According to HSE06, the (110) surface of Ba2AuSb [Fm-3m] (8.6 Å film) has a theoretical energy gap of 0.73 eV.
According to PBEsol, a (100)-oriented surface of CaPdMnGe$_2$ [#119] (4.1 Å thin film) has a D(E) averaged from about 0.2 eV below to about 0.2 eV above E$_F$ of 0.634 states/eV per atom and a largest atomic spin magnetic moment of 3.526 μB.
According to PBEsol, RaSb$_2$O$_6$ [#12] (remark: doubtful: the cell isn't fully relaxed) has a theoretical energy gap of 2.80 eV.
At the r2SCAN level, the (11-20) surface of TaTi2O6 [P-31m] (5.0 Å film) shows a largest atomic spin magnetic moment of 0.344 μB.
According to SG4, Mg$_2$CdHgZn$_4$Te$_8$ [#38] has a theoretical energy gap of 1.10 eV.
At the HSE06 level, a neutral Ga vacancy in Rh$_5$Ga$_2$Ge [#55] (calculated in a cell of 32 atoms) shows a D(E) averaged from about 0.4 eV below to about 0.4 eV above E$_F$ of 0.423 states/eV per atom.
According to BEEF-vdW, S on the N site (site 2 of 2) in TaCrN [#157] (substituted fraction x = 1/9) has a D(E) averaged from about 0.4 eV below to about 0.4 eV above E$_F$ of 0.745 states/eV per atom.
At the HSE06 level, the (010) surface of CoCu4Al5 [C2/m] (8.0 Å film) (remark: doubtful) shows a D(E) averaged from about 0.2 eV below to about 0.2 eV above E$_F$ of 0.341 states/eV per atom.